Computed values

compound; system; method; remark; result
Ga-doped layered hexagonal Al0.83Sc0.17N (33.3% of cation sites, layers held flat); fully relaxed, single Al24Ga16Sc8N48 SQS; r²SCAN; the same calculation in HSE06 missed its lab check; computed band gap Eg (counting any defect levels) 2.72 eV
Pca2₁ HfO2 with 12.5% Al on cation sites, compensated by vacancies on 3.12% of O sites; stress-free, one Hf28Al4O62 SQS, most favourable unconstrained ferroelectric reversal path identified in a cell of 32 f.u.; HSE06 on r2SCAN+rVV10 geometries; a more distorted form of the stress-free polar phase is lower; computed band gap Eg (at the transition state) 4.98 eV